Q: What does r2SCAN+rVV10 give for parallel-stacked bilayer InSe halfway between the AbbA BccB and AbbA CaaC stackings (under +2% biaxial strain, stacking listed bottom to top, anions in uppercase) (remark: not checked against measurements)?
A: The energy relative to AbbA BccB stacking is 21.90 meV per unit cell and the interlayer spacing between the facing atomic planes is 3.229 Å.

Q: What does HSE06-D3(BJ) on r2SCAN+rVV10 geometries give for a bilayer of GaSe-type In2SSe (Se-In-In-S from the bottom) on InSe midway between AbbA BccB and AbbA CaaC stacking (bottom-up stacking notation, uppercase anions, strained into a commensurate 1×1 cell) (remark: not checked against measurements; sensitive to the layer spacing, which this method didn't relax)?
A: The energy relative to AbbA BccB stacking is 27.10 meV per unit cell.